{"formula": "ScMgYS4", "sg": "Imma, orthorhombic", "xc": "DFT-r2SCAN", "EFG tensor eigenvalue Vzz for Sc [×10²¹ V/m²]": -0.73, "ηQ(Sc)": 0.47, "magnitude of CQ(Sc) [MHz]": 3.87, "highest Sc NQR frequency [MHz]": 0.811}
{"formula": "Ag2GeSbS4", "sg": "Pmn21", "xc": "DFT-r2SCAN", "EFG tensor eigenvalue Vzz for Sb [×10²¹ V/m²]": -43.2, "ηQ(Sb)": 0.43, "magnitude of CQ(Sb) [MHz]": 568, "highest Sb NQR frequency [MHz]": 165}
{"formula": "C22H32F12N8P2Pd", "sg": "P-1", "xc": "r2SCAN+rVV10", "EFG tensor eigenvalue Vzz for P [×10²¹ V/m²]": 0.21, "ηQ(P)": 0.91}
{"formula": "TaSeBr", "sg": "C2/m", "xc": "r2SCAN+rVV10", "EFG tensor eigenvalue Vzz for Br [×10²¹ V/m²]": 11.0, "ηQ(Br)": 0.54, "magnitude of CQ(Br) [MHz]": 81.8, "highest Br NQR frequency [MHz]": 42.9}
{"formula": "Pt2RuY5", "sg": "Pbam, orthorhombic", "xc": "DFT-r2SCAN", "EFG tensor eigenvalue Vzz for Ru [×10²¹ V/m²]": -12.4, "ηQ(Ru)": 0.14, "magnitude of CQ(Ru) [MHz]": 138, "highest Ru NQR frequency [MHz]": 41.3}
{"formula": "Co2Y5Sb", "sg": "Fmmm, orthorhombic", "xc": "DFT-r2SCAN", "EFG tensor eigenvalue Vzz for Sb [×10²¹ V/m²]": -3.67, "ηQ(Sb)": 0.27, "magnitude of CQ(Sb) [MHz]": 48.2, "highest Sb NQR frequency [MHz]": 14.3}
{"formula": "ZnLaGeBr", "sg": "R-3m, rhombohedral", "xc": "r2SCAN+rVV10", "EFG tensor eigenvalue Vzz for La [×10²¹ V/m²]": 3.29, "ηQ(La)": 0.00, "magnitude of CQ(La) [MHz]": 16.4, "highest La NQR frequency [MHz]": 3.51, "EFG tensor eigenvalue Vzz for Zn [×10²¹ V/m²]": 0.90, "ηQ(Zn)": 0.00}
{"formula": "Fe2MoV3", "sg": "P4/mmm, tetragonal", "xc": "DFT-r2SCAN", "EFG tensor eigenvalue Vzz for Mo [×10²¹ V/m²]": 5.72, "ηQ(Mo)": 0.00, "magnitude of CQ(Mo) [MHz]": 3.04, "highest Mo NQR frequency [MHz]": 0.913, "EFG tensor eigenvalue Vzz for Fe [×10²¹ V/m²]": -1.68, "ηQ(Fe)": 0.00}